DFT-r2SCAN predicts that Bi₂CdO₄ (I4₁/amd, No. 141) has a ΔHf of -1.28 eV atom⁻¹. DFT-r2SCAN predicts that Ca₇ZnTa₃₂O₈₈ (P312, No. 149) (spin-paired calculation) has a ΔHf of -3.17 eV atom⁻¹. r²SCAN+rVV10 predicts that CsCuO (Cmcm, No. 63) has a ΔHf of -1.09 eV atom⁻¹. r²SCAN+rVV10 gives Pd₃Au₄ (Immm, No. 71) a ΔHf of -0.10 eV atom⁻¹. DFT-HSE06 predicts that SrCrF₄ (I4/mcm, No. 140) has a ΔHf of -3.46 eV atom⁻¹. DFT-HSE06 gives KSbTeO₆ (P3̄1c, No. 163) a ΔHf of -1.36 eV atom⁻¹. DFT-r2SCAN gives C14 TaFe₂ a ΔHf of -0.08 eV atom⁻¹. Measurements on TaFe2 (P63/mmc) find a formation enthalpy of -57.8 kJ/mol. DFT-r2SCAN predicts that NaNi₄Zn₈ (I4/mmm, No. 139) has a ΔHf of -0.19 eV atom⁻¹.